Computed values

gaseous YCp, name: (cyclopentadienyl)yttrium by ωB97M-V//ωB97X-D3(BJ) (remark: a ground state's spin is unsure) => ground-state spin multiplicity 1
Ge-Si hydrolysis aided by F⁻ (aqueous, SiGe modeled as the cluster Ge(SiH3)(OH)2-SiH3), 3 further explicit waters, etchant at 1 mol/L, associative path by PBE0-D3(BJ)/SMD//B3LYP-D4 (remark: this method missed its lab check; in ωB97M-V/SMD it lies below a neighboring minimum, so is no barrier from that side) => Gibbs energy of the third transition state relative to the separated reactants (2 H transfers, 25 °C) 115.5 kJ/mol
bond scission of adsorbed SiBrCH3 that gives CH3* and SiBr* on the Si-terminated (10-12) surface of TaSi2 by rev-vdW-DF2 (remark: not checked against measurements) => reaction energy (each species adsorbed separately) -0.37 eV
wurtzite ZnO, Na_Zn, charge -1 by HSE06 => distance from Na to O (the 3 nearest O) 2.17 Å, stretching force constant between Na and O (the 3 nearest O) 3.8 eV/Å², distance from Na to O (the 4th nearest O) 2.20 Å, stretching force constant between Na and O (the 4th nearest O) 3.1 eV/Å²
orthorhombic LuGe2 (space group Cmcm), (111) top surface, current along [10-1], single crystal with fully diffuse surfaces by r2SCAN + a Boltzmann size-effect model (remark: not checked against measurements; its bulk resistivity comes from a calculation that missed its lab check) => thin-film resistivity at 295 K (5 nm thick) 28.4 μΩ cm, thin-film resistivity at 295 K (10 nm thick) 23.8 μΩ cm, thin-film resistivity at 295 K (20 nm thick) 21.5 μΩ cm
the gas-phase dissociative electron attachment e⁻ + InMeBr → InBr⁻ + CH3 by PBE0-D3(BJ)//ωB97X-D3(BJ) (remark: not checked against measurements) => thermochemical threshold energy at 0 K 0.05 eV
cubic rocksalt (B1) AlN with 8.33% erbium substitution on the cation sublattice, stress-free, one quasi-random Al44Er4N48 cell by LDA (remark: the same calculation in HSE06 missed its lab check; 4f levels left out) => calculated band gap (counting any defect levels) 2.82 eV
loss of Cl⁻ from Si(CF3)Cl3 on gas-phase electron attachment to leave neutral Si(CF3)Cl2 by ωB97M-V//ωB97X-D3(BJ) (remark: not checked against measurements) => thermochemical threshold energy at 0 K 1.22 eV
SiHF3* on Si-terminated NbSi2(10-12) by detailed balance with unit sticking on rev-vdW-DF2 (remark: this method missed its lab check on binding energies; some starts fell apart, so it may be short-lived) => log10 of the desorption rate constant in s⁻¹ (200 °C) 13.1, log10 of the desorption rate constant in s⁻¹ (300 °C) 13.4, log10 of the desorption rate constant in s⁻¹ (400 °C) 13.5
Si–N bond cleavage by aqueous OH⁻ in the silicon nitride cluster model SiF3-N(SiH3)2, 3 further explicit waters, etchant at 1 mol/L, associative path by DLPNO-CCSD(T)/CBS//B3LYP-D4 plus ωB97M-V/SMD solvation (remark: this method missed its lab check) => Gibbs energy of the reactant complex relative to the separated reactants (25 °C) 37.8 kJ/mol, Gibbs energy of the first intermediate relative to the separated reactants (adduct, 25 °C) -72.6 kJ/mol, Gibbs energy of the second transition state relative to the separated reactants (Si-O forms, 25 °C) -29.1 kJ/mol, Gibbs energy of the second intermediate relative to the separated reactants (adduct, 25 °C) -30.2 kJ/mol, Gibbs energy of the third transition state relative to the separated reactants (Si-N breaks and 2 H transfers, 25 °C) 21.1 kJ/mol, Gibbs energy of the product complex relative to the separated reactants (25 °C) -94.6 kJ/mol
amorphous InGaZnO4 (cooled at 3 K/ps), O atom (bonded to 1 In and 3 Zn; 3.66 Å from the defect) at an O vacancy (charge +2; the missing O was bonded to 2 Ga and 2 Zn; nearest metals Ga at 2.1 Å, Zn at 2.2 Å, Zn at 2.3 Å, Ga at 2.3 Å and In at 3.4 Å) by HSE06 on r2SCAN geometries (remark: such values missed their lab check; a learned potential made the glass) => quadrupole coupling C_Q of ¹⁷O 1.47 MHz
amorphous SiO2 film surface with an areal OH density of 4.1/nm², reaction MeSH → SMe* + H* (by S-H scission, opening one of the surface's Si-O bonds; MeSH = methanethiol), 1.45 nm² cell by r2SCAN+rVV10 (remark: one patch of a glass that a learned potential made; the slab has a lower form) => Bader charge of the reacting Si atom at the transition state 3.25 e, Bader charge of the reacting O atom at the transition state -1.56 e, Bader charge of the reacting S atom at the transition state -0.57 e, Bader charge of the reacting H atom at the transition state 0.47 e